First-principles data

According to MACE-MPA-0 (machine-learned potential), triclinic Pt3PdCoNiSi3Ge3 (P1) (superlattice with a 2 + 2 repeat) has an atomic volume of 14.4 Å^3/atom.

According to DFT (PBEsol), AlTe (P63/mmc) has an atomic volume of 24.4 Å^3/atom.

According to MACE-MPA-0 (machine-learned potential), Mn2CoRhZn4 (P4/mmm) (1 + 1 superlattice) has an atomic volume of 13.6 Å^3/atom.

At the r2SCAN meta-GGA level, trigonal ordered In0.5Ga0.5As (P3m1) (superlattice with a 3 + 3 repeat) shows an atomic volume of 25.6 Å^3/atom.